Simulation summary

compound  symmetry  case  theory  remark  specific surface energy [J m⁻²]
SrPdSi  P2$_{1}$3, No. 198  (502) slab  r²SCAN  -  1.09
Mn$_{2}$Rh$_{2}$H  Cmce, No. 64  (221) slab  r²SCAN  -  1.80
TiV2N3  P-3m1  (01-12) surface  r²SCAN  -  1.39
Ba$_{4}$TiAs$_{4}$  P-43n, No. 218  (100) slab  r²SCAN  -  0.66
RbBaNiIrO$_{6}$  R-3m, No. 166  (10-11) slab  r²SCAN  -  0.65
Ca$_{5}$Pm$_{7}$Tl$_{2}$Sn$_{2}$N$_{4}$  P2/m, No. 10  (010) slab  r²SCAN  -  1.06
MnAl$_{5}$  P-62m, No. 189  (10-10) slab  r²SCAN  -  1.19
chalcopyrite ZnSnN$_{2}$  -  (112) slab  r2SCAN+rVV10  may be polar  2.20
Fe$_{9}$Al$_{13}$Ge$_{2}$  P2/m, No. 10  (001) slab  r²SCAN  -  1.38
MnNbN  P4/nmm, No. 129  (001) slab  r²SCAN  -  1.29
MnPd$_{4}$Ag  P4/mmm, No. 123  (113) slab  PBEsol  -  1.55
Ti$_{3}$Nb$_{2}$Fe$_{3}$Ru$_{2}$Sb$_{5}$  Imm2, No. 44  (001) slab  PBEsol  -  1.85